| Formula | Symmetry | System | Method | Surface energy [J/m²] |
|---|---|---|---|---|
| Sr3Ru2O7 | I4/mmm | (103) surface, ending in half a plane of O over Sr | DFT (r2SCAN) | 1.37 |